| compound | space group | system | lab value | theory | remark | result |
|---|---|---|---|---|---|---|
| LuScO₃ | P2₁/m | - | - | PET-OMat-S (machine-learned potential) | - | lowest optical phonon at the zone centre (negative if imaginary) 106.9 cm⁻¹ |
| Mn₂OSe | I4̄2d | at the lattice parameters of Zn₂OSe | - | r2SCAN meta-GGA | - | mean distance to the nearest neighbour 2.108 Å; mean distance from the Mn site to its 2 nearest neighbours 1.988 Å |
| zincblende CdTe | F4̄3m | - | thermal conductivity 0.06 W/(cm K) (300 K) | PET-OMat-S (machine-learned potential) | doubtful | mean lattice thermal conductivity at 300 K 5.793 W/(m K); mean lattice thermal conductivity at 300 K with a single isotope of each element 5.897 W/(m K) |
| ZnCdAt₄ | P222₁ | - | - | PET-MAD-S 1.6 (machine-learned potential) | - | energy of formation -0.71 eV per atom |
| Li₄CuAsBrCl | Imm2 | - | - | HSE06 hybrid DFT | - | energy of formation -1.05 eV per atom |
| YWN₃ | R3c | under uniaxial strain of -3% in the [112̄0] direction, other dimensions fixed | - | DFT (PBEsol) | - | static permittivity 77.2 |
| Ta₂SiP₃ | P4̄m2 | at the lattice parameters of Hf₂SiP₃ | - | DFT (PBEsol) | - | mean distance to the nearest neighbour 2.598 Å; mean distance from the Ta site to its 9 nearest neighbours 2.691 Å |
| Pb₃SiGe₄ | Amm2 | - | - | r2SCAN meta-GGA | - | theoretical band gap 0.00 eV |
| TaRh₂ | Cmmm | - | - | PET-OMat-S (machine-learned potential) | - | volume 15.2 Å³ per atom |
| LaCuAlGa₂ | Fmm2 | - | - | DFT (PBEsol) | - | mean distance from Al to its 4 nearest neighbours 2.581 Å |
| ZrGeO4 | Cmmm | - | - | rSCAN | - | hole mass (harmonic mean over directions) 1.725 m_e |
| FrNa₂AsTe₄ | I4̄2m | - | - | TASK | - | mean electron mass 0.73 electron masses |
| Ga₆P₂AsSb₃ | P3m1 | - | - | r2SCAN+SOC | - | energy of formation -0.30 eV per atom |
| Y2C3N6 | C2/m | - | - | SevenNet-0 (machine-learned potential) | - | volume 13.1 Å³ per atom |
| Zr₃Ta₃SiAs₂ | P6̄2m | - | - | PBEsol+SOC | - | density of states within about 0.2 eV of the Fermi level 0.828 states/eV per atom |
| YAgS2 | P-421m | - | - | r2SCAN+D3(BJ) | - | energy of formation -1.65 eV per atom |